## half-Heusler MgPtSb, neutral $\mathrm{Va_{Pt}}$, simulation box of 24 atoms
PBE results
DOS within ~0.4 eV of E$_{F}$: 0.410 states/eV per atom

## trigonal Ru$_{7}$Ir$_{3}$ (P3m1, No. 156)
PBEsol results
DOS within ~0.4 eV of E$_{F}$: 0.840 states/eV per atom

## tetragonal ThGeSe (I4/mmm, No. 139), neutral $\mathrm{Va_{Th}}$, simulation box of 30 atoms
r2SCAN results
remark: doubtful
DOS within ~0.4 eV of E$_{F}$: 0.307 states/eV per atom

## trigonal Si$_{2}$CGe (P3m1, No. 156), $\mathrm{B_{C}}$ (site 2 of 2), dopant: B, 25%
PBE results
DOS within ~0.4 eV of E$_{F}$: 0.165 states/eV per atom

## monoclinic ordered Hf$_{0.5}$Zr$_{0.25}$Ti$_{0.25}$Si (Pm, No. 6), $\mathrm{Y_{Hf}}$ (site 2 of 2), +4.5% biaxial strain in the (001) plane (indexed on the ordered cell), 25% Y doping
revPBE results
DOS within ~0.4 eV of E$_{F}$: 0.370 states/eV per atom

## TaPbS2 (P63/mmc), Bi substituting for Pb, 1 in 8
PBEsol results
DOS within ~0.4 eV of E$_{F}$: 0.294 states/eV per atom

## orthorhombic MgAl$_{3}$ (Cmmm, No. 65)
LDA results
remark: doubtful: the k-mesh, or the interpolation on it, may be too coarse
DOS within ~0.4 eV of E$_{F}$: 0.353 states/eV per atom

## NbS$_{2}$ (niobium disulfide), 2D sheet
r2SCAN results
DOS within ~0.4 eV of E$_{F}$: 0.521 states/eV per atom